First-principles data

| formula | space group | system | functional | result |
|---|---|---|---|---|
| SrAg₆Al₄ | #187 | - | r2SCAN | formation energy per atom -0.14 eV/atom |
| Ag₃NiSb₃S₈ | #166 | - | r2SCAN | magnetic moment per atom 0.00 μB per atom |
| Fr₂NaHgF₆ | #225 | - | r2SCAN | absolute value of the spin moment μ_S at the Hg site (SOC included) 0.29 Bohr magnetons; total spin moment (SOC included) 0.97 μB per formula unit |
| CoIr₅ | #38 | - | r2SCAN | partial DOS of Co 3d states at E_F per eV and Co atom 1.04; partial DOS of Ir 5d states at E_F per eV and Ir atom 0.90 |
| SrHfO3 | Cmcm | - | r2SCAN | electron effective mass m* 0.60 m_0 |
| AlAmO3 | I4/mcm | - | r2SCAN | Am local moment 5.56 Bohr magnetons |
| ScIr₆Ga₅ | #71 | Mössbauer hyperfine parameters of 193Ir | r2SCAN | ⟨δ⟩ relative to Ir metal -1.02 mm/s |
| AgTi2Se4 | P2/m | - | r2SCAN | average net Bader charge per Ag atom 0.45 e; average net Bader charge per Ti atom 1.67 e; average net Bader charge per Se atom -0.95 e |